DFT results

InWO4F [C2/m], N substituting for O (site 1 of 3), 1 in 16
functional: N12-SX
calculated widest gap in the density of states around E$_F$: 3.049 eV
calculated energy gap between occupied and unoccupied states: 2.222 eV
total spin magnetic moment of the cell: 1 Bohr magnetons
highest spin moment of any atom: 0.574 Bohr magnetons